Q: What does r²SCAN give for hexagonal barium chloride?
A: The maximum thickness-mode coupling k_t² for longitudinal bulk acoustic waves is 4.1 %, the highest longitudinal piezoelectric charge constant is 16.6 pC/N, the maximum longitudinal piezoelectric stress coefficient is 0.47 C/m², the largest transverse piezoelectric stress coefficient e31,f of a film clamped in plane is 0.71 C/m², the maximum longitudinal piezoelectric voltage coefficient is 162.9 mV m/N and the max. harvester FoM e31,f²/ε is 5.6 GPa.

Task: estimate the anisotropic Eliashberg theory in r2SCAN result for Li2Au3Sn (P-3m1).
Answer: Tc within anisotropic Migdal-Eliashberg theory at the r2SCAN level 1.6 K

Q: What does r2SCAN+rVV10 give for In2HSe3I (Cm, #8)?
A: The magnetic moment per atom is 0.00 μB per atom.

Q: What does r²SCAN give for MnSrSbF (P4/nmm, #129)?
A: The average volume per atom is 22.1 Å³ per atom.